Calculated properties

DFT-HSE06 predicts that YPdAs2 [P4/nmm] has a density of states within about 0.2 eV of the Fermi level of 0.567 states/eV per atom.
DFT-r2SCAN predicts that the (100) surface plane of CrIr2Rh [I-4m2] (3.8 Å thin film) (remark: doubtful) has a density of states within about 0.2 eV of the Fermi level of 1.234 states/eV per atom, a spin polarisation near the Fermi level of 38.57 % and a largest spin moment on one atom of 3.623 μB.